PBEsol gives zinc-blende aluminium phosphide a static k value of 10.5. Experimentally, AlP (F-43m) has a static permittivity of 9.6 (cubic).
SevenNet-0 (machine-learned potential) predicts that Sc₃InO₆ in R3 has a modulus of rigidity (Hill average) of 66.78 GPa, a Young's modulus E in the Hill approximation of 176.4 GPa, an elastic constant C11 of 271.5 GPa, an elastic constant C12 of 141.2 GPa, an elastic constant C13 of 110.6 GPa and an elastic constant C33 of 221.5 GPa.
PBEsol predicts that zinc-blende beryllium selenide in F4̄3m (-2% uniaxial strain along [110]) has a crystallographic density Dx of 4.369 g/cm^3, a ⟨dNN⟩ of 2.207 Å, a smallest first-neighbour distance of beryllium of 2.207 Å, a largest Be–ligand distance in the first coordination shell of 2.222 Å and a strain averaged over the two transverse directions of 0.419 %. Experiment gives unstrained BeSe (sphalerite, F-43m) a density of 4.315 g/cm³.
optB88-vdW gives ordered In₀.₅Ga₀.₅P₀.₅Sb₀.₅ in R3m (at 3 GPa) a modulus of rigidity (Hill average) of 29.46 GPa, a Young's modulus E in the Hill approximation of 76.67 GPa, an elastic constant C11 of 110.7 GPa, an elastic constant C12 of 45.08 GPa, an elastic constant C13 of 37.13 GPa and an elastic constant C33 of 119.1 GPa.
PBEsol predicts that Sn₄Ir₃Co in R3 has a volume per atom of 16.7 Å3/atom.
r2SCAN predicts that ordered In₀.₅Ga₀.₅SbN₂ in Pm (on the lattice of InGaAl2N4) has a ⟨dNN⟩ of 1.950 Å and a ⟨d⟩ from the Sb site to its 4 NNs of 2.138 Å.
GFN1-xTB (tight binding) gives WMo2VS8 in Imm2 (-2.4% biaxial strain in the (010) plane) (remark: doubtful: it relaxed to a cell whose proportions differ from the given one's by over 8%) a density of states N(E) averaged over approximately EF ± 0.4 eV of 0.369 states/eV per atom, a strain-induced change in total energy of 10.47 meV per atom and a mean biaxial stress (tension positive) of -4.423 GPa.
GFN1-xTB (tight binding) gives GeSi₁₁ in Cm a volume per atom of 22.2 Å3/atom.
revTPSS predicts that ordered Sn₀.₂₅Ge₀.₂₅Si₀.₅Te₂ in P3 has a density of states N(E) averaged over approximately EF ± 0.4 eV of 0.621 states/eV per atom.
PET-MAD-S 1.6 (machine-learned potential) gives W₂NbTa₂C₅ in R3̄m (+1.5% biaxial strain in the (0001) plane) a strain-induced change in total energy of 6.248 meV per atom and a mean biaxial stress (tension positive) of 6.156 GPa.
PBEsol gives Si₂CGe in I4̄2d (+1% biaxial strain in the (001) plane) (remark: without LO-TO splitting) a highest-frequency Γ mode without LO–TO splitting of 694 1/cm.
PBEsol predicts that Pt2AuAg in P2/m (+5.4% shear strain between [010] and [001]) has a ⟨dNN⟩ of 2.768 Å, a smallest first-neighbour distance of gold of 2.768 Å and a largest Au–ligand distance in the first coordination shell of 2.907 Å.
SCAN gives ZrNbC₂ in R3̄m (on the lattice of HfZrC2) a density of states N(E) averaged over approximately EF ± 0.2 eV of 0.327 states/eV per atom and a ⟨vF⟩ of 6.290 10⁵ m/s.
PBEsol predicts that RuPbO₃Se in Amm2 has a magnetic moment per atom of 0.18 Bohr magnetons per atom.
r2SCAN gives Hf3GeO8 in Cmmm a volume per atom of 10.3 Å3/atom.
r²SCAN+rVV10 predicts that ordered Sn₀.₅Ge₀.₅Te in P4mm has a volume per atom of 30.5 Å3/atom.
r²SCAN+rVV10 predicts that MgZnO2 in R-3m has a volume per atom of 9.4 Å3/atom.
PBEsol gives In₆Ag₄Rb in P6̄m2 (at 8 GPa) a volume per atom of 20.9 Å3/atom.
LDA predicts that L10 CuNi (+4.5% biaxial strain in the (100) plane, other dimensions held) (remark: doubtful) has a density of states N(E) averaged over approximately EF ± 0.2 eV of 1.175 states/eV per atom.
optB88-vdW predicts that Li4SiCS6 in C2 (remark: doubtful: it includes the strain energy of another functional's geometry) has a ΔHf of -0.88 eV per atom.
GFN1-xTB (tight binding) gives ordered Al₀.₅Ga₀.₅P₀.₅As₀.₅ in Pmc2₁ a volume per atom of 22.2 Å3/atom.
PBE predicts that VHf₂CN₂ in Immm (remark: doubtful) has a largest N–ligand distance in the first coordination shell of 2.270 Å.
LDA gives CdZnO2 in P3m1 a ΔHf of -1.38 eV per atom.
SCAN gives AlGaYN₃ in Cm (+4.5% shear strain between [001] and [100]) a calculated energy band gap of 2.65 eV.